Calculated properties

C$_{18}$H$_{32}$CdN$_6$O$_8$ (C2, monoclinic), F at the O position, Wyckoff position 4c at (0.07, 0.29, 0.31), chemical potentials set by the host's decomposition phases; r2SCAN+rVV10 with HSE06 band edges; formation energy with the Fermi level at midgap: 2.48 eV
Sc4C5 (Pbam), (201) surface, ending in C over ScC; r2SCAN; vertical relaxation of surface carbon (negative towards the centre of the slab): -0.08 Å
Ba$_3$Ga$_4$O$_9$ (barium gallium oxide) (P$\bar{1}$, triclinic), (010) surface plane, terminated by O over 2 Ga, from the bulk band edges; HSE06; electron affinity (EA): 2.11 eV
Ti3TaN4 (Pm-3m), dilute Fe solute; r2SCAN (remark: it replaces Ta; with a chemical potential of -1.56 eV for the replaced atom); solution enthalpy referenced to the pure solute element: 0.29 eV
Mn$_3$B$_4$ (manganese boride) (Immm, orthorhombic), isolated Zn solute atom; r2SCAN (remark: it replaces Mn); solution energy E$_{sol}$ at solute saturation: 1.50 eV; ΔV on adding the solute: 1.4 Å³ per solute atom
Co2FeAl (Fm-3m), dilute Ag solute; r2SCAN (remark: it replaces Co); solution energy E$_{sol}$ at solute saturation: 1.02 eV; ΔV on adding the solute: 10.8 Å³ per solute atom
NiP$_4$O$_{11}$ (010) surface (P2$_1$/c, monoclinic), terminated by O over O and O; r2SCAN+U; vertical relaxation of surface oxygen (negative towards the centre of the slab): 0.00 Å
β-MoB (Cmcm, orthorhombic), neutral B-site vacancy, μ_B at the B-rich limit; r2SCAN; formation energy without structural relaxation: 1.19 eV; change in total magnetic moment: 0.0 μ_B